methyl-functionalized amorphous SiO2 (model of SiOCH) with 2.8 Si-CH3/nm² and 1.4 OH/nm², H2O adsorbed on a full inhibitor layer of acetic acid (bound by AcOH + OH* → C2H3O2* + H2O; 0.7 per nm²), slab cell with a surface area of 1.45 nm² by rev-vdW-DF2//r2SCAN+rVV10 (remark: r2SCAN+rVV10 missed its lab check on layers' densities and losses; one patch of a glass that a learned potential made; the slab may have a lower form) → molecular adsorption energy (negative if bound) -0.48 eV